First-principles data

Task: estimate the MS1 result for the (001) surface of InO₄W [P2₁/c, #14] (8.0 Å film).
Answer: density of states within about 0.2 eV of the Fermi level 0.233 states/eV per atom

Q: What does r2SCAN give for the Niᵢ⁰ defect in trigonal barium silicide (54-atom cell)?
A: The largest shift of a host atom is 0.601 Å.